Simulation summary

Q: What does LAK on r2SCAN geometries give for an O atom (neighbours Ga at 1.93 Å (which has 5 O), In at 2.15 Å (4 O), In at 2.19 Å (6 O), In at 2.21 Å (5 O); 3.16 Å from the defect) at an O vacancy (charge +1; the missing O was bonded to 1 In, 1 Ga and 1 Zn; nearest metals In at 2.3 Å, Zn at 2.6 Å, Zn at 2.8 Å, Ga at 2.9 Å and In at 3.1 Å) in low-density non-crystalline InGaZnO4 (mass density 5.24 g/cm³) (remark: a learned potential made the glass; it may ionize in a larger cell; this form is never the stable one in HSE06)?
A: The l = 0 component of the spin population in the atom's PAW augmentation sphere is 0.009 electrons and the p-orbital spin population in the atom's PAW sphere is 0.044 electrons.

Task: estimate the B2GP-PLYP-D3(BJ)//ωB97X-D3(BJ) result for the gas-phase ion-pair formation e⁻ + SeCl(NMe2) → Se(NMe2)⁺ + Cl⁻ + e⁻ (remark: not checked against measurements).
Answer: reaction threshold energy from thermochemistry at 0 K 6.62 eV

Task: estimate the ωB97M(2)//PBE0-D3(BJ) result for the gas-phase reaction SnH3(iBu) → SnH2 + isobutane (remark: not checked against measurements).
Answer: 298 K reaction enthalpy 57.1 kJ/mol

Task: estimate the HSE06 on r2SCAN geometries result for a Zn atom (bonded to 4 O at 1.89 to 2.32 Å) in a-In–Ga–Zn–O with cation ratio In:Ga:Zn = 1:1:4 (defect-free, quenched sample 4) (remark: such values missed their lab check; a learned potential made the glass).
Answer: ⁶⁷Zn quadrupolar coupling constant C_Q 37.8 MHz

Q: What does PBE0-D3(BJ) give for gaseous RuCpCl(CO)2?
A: The shortest Ru-C bond in the coordination sphere of the central atom is 1.871 angstrom, the longest Ru–C distance from central atom to ligand is 2.262 angstrom, the coordination bond length Ru-Cl, central atom to ligand is 2.374 angstrom, the q_IAO of the central Ru is 0.69 e and the Bader charge of the central Ru atom is 0.88 e.

Q: What does RPBE-D3//r2SCAN+rVV10 give for SiH4 adsorbed on α-cristobalite SiO2(101) with 4.9 Cl per nm² (coverage 0.61 per nm², intact) (remark: not checked against measurements)?
A: The adsorption energy (negative if bound) is -0.19 eV.

Q: What does DFT-HSE06 give for V_N near the Si3N4/Si(001) interface (2.1 Å into the amorphous Si3N4 from interface 1, total charge +1, reaction: among the atoms of the N vacancy + H2, a step that breaks Si-Si and H-H and forms Si-H and Si-H) (remark: one path at one site in one model; a more direct path may be much lower; not checked against measurements)?
A: The forward activation energy is 1.15 eV and the Ea,rev is 2.38 eV.

Task: estimate the r2SCAN+rVV10 with HSE06 band edges result for a Pb-on-W substitution in 2H-tungsten(IV) sulfide (P6_3/mmc) (remark: a lower state may be missing).
Answer: highest stable charge state 0.00 e

Q: What does LAK on r2SCAN geometries give for a Zn atom (bonded to 4 O; 3.73 Å from the defect) at an O vacancy holding one H (charge +1; as H on metal; the missing O was bonded to 2 In and 1 Zn; nearest metals Zn at 1.8 Å, In at 2.1 Å, Zn at 2.7 Å, In at 2.7 Å and Zn at 2.9 Å) in amorphous InZnO_x (In/Zn = 1/3) (remark: such values missed their lab check; a learned potential made the glass; includes a lasting rearrangement of the glass)?
A: The ⁶⁷Zn quadrupolar coupling constant C_Q is 20.3 MHz.

Task: estimate the ωB97X-D3(BJ) result for the TS of WF6(g) + Si(OH)(OSiH3)3(g) → W(OSi(OSiH3)3)F5(g) + HF(g) (singlet path; second reactant: a molecular model of a lone silanol; surface modeled: silica).
Answer: r_H–F (forming bond) 1.08 angstrom and Mayer bond order (MBO) of the H–F bond being formed 0.60

Q: What does r2SCAN+rVV10 give for initially bare Ni(111), after adsorbing 4.8 H per nm² (0.62 nm² cell) (remark: from a provisional projection)?
A: The mean ICOHP per H–Ni bond for H adsorbed in an fcc hollow and coordinated to 3 Ni is -1.49 eV and the H–Ni bond order ⟨ICOBI⟩ for added H with 3-fold Ni coordination in an fcc hollow is 0.21.

Q: What does r2SCAN+rVV10 give for RuCp2 adsorbed on Ge(100)-(2×1), with one Cl on each dimer atom (coverage 0.78 per nm², intact) (remark: the gap nearly closes, so it's sensitive to the cell and method)?
A: The net charge of the adsorbed species by Bader partitioning is 0.09 e and the change in vacuum level on adsorption is -0.41 eV.

Task: estimate the transition-state theory on optB88-vdW//r2SCAN+rVV10 result for WCl5 adsorbed on a full inhibitor layer of butanethiol (bound by BuSH → C4H9* + S* + ½ H2; 2.7 per nm²) on bare (110) face of tungsten (1.48 nm² cell) (remark: not checked against measurements; it binds more strongly between the inhibitors; the adsorbed precursor is ionized, so this holds only at about one per cell; with estimated vibrations).
Answer: activation energy for molecular desorption from the Arrhenius equation at 400 °C 1.38 eV, log10 of the molecular desorption rate constant in s⁻¹ at 250 °C 3.6, log10 of the molecular desorption rate constant in s⁻¹ at 400 °C 6.6 and log10 of the molecular desorption rate constant in s⁻¹ at 550 °C 8.5

Q: What does DD-r2SCAN give for Fe on Ga's site in wurtzite GaN (P63mc) (net spin 5 μB at charge 0 and 4 μB at charge -1) (remark: this level is far from its measurements)?
A: The transition level ε(0/-) measured from the VBM is 3.07 eV and the transition level ε(0/-) measured down from the CBM is 0.62 eV.
Experimentally, GaN (P63mc) has a defect level below the conduction band of 0.58 eV (for Fe, acceptor, Ga site, electron trap E3, DLTS).

Task: estimate the rev-vdW-DF2 result for PO adsorbed on Al-terminated RuAl(100).
Answer: minimum adsorbate–surface O–Al distance 1.99 angstrom, minimum adsorbate–surface P–Al distance 2.34 angstrom, minimum adsorbate–surface P–Ru distance 2.80 angstrom and O–P bond distance in the adsorbate 1.76 angstrom

Task: estimate the r2SCAN+rVV10//rev-vdW-DF2 result for HCHO adsorbed on Co/Si-terminated CoSi(100) (remark: the same calculation in rev-vdW-DF2 missed its lab check on binding energies; the slab's lower magnetic state isn't used).
Answer: G_ads (harmonic), 10 Pa, 200 °C -0.43 eV, G_ads (harmonic), 10 Pa, 300 °C -0.17 eV and G_ads (harmonic), 10 Pa, 400 °C 0.08 eV

Task: estimate the DD-PBE0 on HSE06 geometries result for C at an interstitial site in alpha-aluminum(III) oxide (charge +1, spin 1/2, about C1 symmetry, nucleus: Al with 6 O at 1.84 to 2.03 Å, 2.5 Å from the atom with the most spin) (remark: this charge is never the stable one; the isotropic part lacks core polarization).
Answer: isotropic component of the aluminum-27 hyperfine interaction 16.8 MHz and axial part b of the aluminum-27 hyperfine interaction (A∥ = A_iso + 2b) 1.41 MHz

Q: What does rev-vdW-DF2 give for Ti(cyclo[CCHCHCHCH]) adsorbed on N/Ti-terminated TiN(100)?
A: The net charge of the adsorbed species by Bader analysis is 0.02 e, the adsorbate-induced work function change, one adsorbate per 1.07 nm² is 0.30 eV and the harmonic ν_max of the adsorbate is 3122 1/cm.

Q: What does DFT-r2SCAN give for Ru diffusing by the vacancy mechanism in MoP (molybdenum monophosphide) (P-6m2) (on Mo's site, paired with a vacancy of Mo) (remark: not checked against measurements; a structure wasn't relaxed in its final electronic state)?
A: The Eb(solute–vacancy), with Eb > 0 for attraction is 0.19 eV.

Q: What does DFT-r2SCAN give for a N-on-As substitution in zinc-blende boron monoarsenide (charge -1, 1 unpaired electron, N relaxed off the site)?
A: The smallest eigenvalue of the on-site force-constant matrix of N is 9.6 eV/Å², the intermediate principal on-site spring constant k_mid of nitrogen is 25.5 eV/Å² and the largest eigenvalue of the on-site force-constant matrix of N is 25.5 eV/Å².

Task: estimate the r2SCAN+rVV10 result for the band of the bend of SiH bonded to Cl and two Si (the lower in wavenumber of 2 such; one mode per cell) at the reacting site before the step Cl* + H* → HCl(g) (with both atoms from the first of two neighbouring top atoms that aren't dimerised (SiH-Cl and GeH-H); each site atom also has an outer H) on otherwise H-covered Si(001)-2×1 (2.4 nm² cell) (remark: not checked against measurements; this method's intensities are noisy on Si and Ge, and weak ones by twofold or more).
Answer: infrared intensity per cell for polarization perpendicular to the surface 0.0 km/mol

Task: estimate the DFT-r2SCAN result for O interstitial in 1:1:2 (In:Ga:Zn) amorphous In-Ga-Zn oxide (at a site where it rests at charge 0 as a peroxide ion, with O bonded to Ga at 1.93 Å, In at 2.19 Å, and O bonded to In at 2.07 Å, Zn at 2.20 Å, Fermi level at the conduction band minimum, against ½O2) (remark: a learned potential made the glass; not checked against measurements, and a related check on crystals missed; one site in one model).
Answer: formation energy in charge state 0 0.95 eV and formation energy in charge state -2 -0.59 eV

Task: estimate the r2SCAN-D4/SMD//B3LYP-D4 result for the Ge(OH)3-NHGe(OH)3 + HF/H3O⁺ reaction (aq, Ge–N cleavage, cluster model of oxidized Ge nitride surface) (3 further explicit waters, etchant at 1 mol/L, its parts already together, associative path) (remark: this method missed its lab check; the change with temperature is unreliable).
Answer: log10 k (Eyring, per bond, k in s⁻¹, 80 °C, 1 M preassociated etchant) 8.0

Q: What does transition-state theory on HSE06-D3(BJ)//r2SCAN+rVV10 give for the reaction Mo(CO)6 → MoC6O6(NH2)* (in which the surface's Si-N bond parts, with what it took from the surface in brackets) at a full inhibitor layer of butanoic acid (bound by nPrCOOH + NH2* → C4H7O2* + NH3; 4.3 per nm²), less one molecule per cell, on amorphous Si3N4 with 4.3 NH2 and 4.3 NH per nm² (1.16 nm² cell, gas at 10 Pa) (remark: not checked against measurements; its edge-sharing tetrahedra may be unusually reactive; one patch of a glass that a learned potential made; the slab has a lower form; with estimated vibrations)?
A: The log10(k/s⁻¹) from the adsorbed state at 250 °C is -5.6.

Q: What does harmonic transition-state theory on r2SCAN+rVV10//rev-vdW-DF2 give for the formation of Hhfac* and HCOO* from hfac* and HCOOH* on Rh(111) (Hhfac: hexafluoroacetylacetone (enol), hfac: hexafluoroacetylacetonate) (remark: the same calculation in rev-vdW-DF2 missed its lab check on barriers; the slab's lower magnetic state isn't used)?
A: The log10 of the reverse rate coefficient in s⁻¹ per surface site at 300 °C, for unit coverages of the reacting species is 8.7.

Task: estimate the DFT-HSE06 result for interstitial H near the interface of SiO2 on the polar faces of 4H-SiC (4.7 Å into the 4H-SiC from interface 2, the C face, (000-1), of 4H-SiC against SiO2, bonded to 1 C + 1 Si at charge +1, bonded to 3 Si at charge -1) (remark: one site in one model; this method missed its lab check).
Answer: (+1/-1) charge transition level above the VBM of 4H-SiC 1.80 eV, E_CBM − ε(+1/-1) in 4H-SiC 1.34 eV, Et − Ev (+1/-1), a-SiO2 4.22 eV and trap depth below the conduction band of amorphous SiO2, +1/-1 transition 3.25 eV

Task: estimate the rev-vdW-DF2 result for the reaction Hf(N(CH3)2)(NH)* → Hf(HN(CH3)2)N* on Hf/N-terminated HfN(100) (remark: this method puts whole depositions too far uphill; the program warned about an electronic state).
Answer: reaction energy relative to isolated adsorbed species, without coadsorbate interactions 1.49 eV

Task: estimate the scalar-relativistic Hartree-Fock result for a neutral Cl atom interacting with a neutral Hg atom in vacuum (lowest electronic state found, head-on collision, by centre-of-mass energy) (remark: not checked against measurements).
Answer: distance of closest approach at 1 eV 1.983 angstrom, distance of closest approach at 3 eV 1.850 angstrom, distance of closest approach at 10 eV 1.634 angstrom, distance of closest approach at 30 eV 1.389 angstrom, distance of closest approach at 100 eV 1.098 angstrom and distance of closest approach at 300 eV 0.854 angstrom

Task: estimate the TASK on r2SCAN geometries result for hexagonal GaN (P63mc) in which Si substitutes for 1.39% of the Ga (dopant concentration 6.1×10²⁰ cm⁻³) (periodic array of neutral dopants, at the undoped r2SCAN lattice, no spin-orbit coupling) (remark: the same calculation in HSE06 missed its lab check).
Answer: theoretical Δ(EC − EV) on doping for the host-like band edges -0.011 eV

Task: estimate the r2SCAN-D4//ωB97X-D3(BJ) result for the gas-phase dissociation GeH2Ph → GeH2 + Ph (remark: not checked against measurements).
Answer: 0 K bond dissociation energy 2.67 eV

Task: estimate the PBEsol + Boltzmann transport with a constant relaxation time result for Ni2VAl (Fm-3m) (r2SCAN structure) (remark: the same calculation in r2SCAN missed its lab check on Hall coefficients for a constant mean free path; the lattice has imaginary phonons at 295 K in one or more functionals).
Answer: low-field ordinary Hall constant at 295 K (positive if hole-like) 0.088 ×10⁻¹⁰ m³/C

Task: estimate the DFT-HSE06 result for a Si dangling bond (backed by three Si, a centre of the Pb family) near the interface of Si4O5N2 on a Si(001) substrate (0.9 Å into the Si from interface 1) (remark: one site in one model).
Answer: net spin moment, q = -1 0.00 μ_B, length of the shortest bond formed by the Si atom, with Si, in the -1 charge state 2.302 angstrom and atomic charge of Si in the intrinsic atomic orbital basis, charge state -1 -0.41 e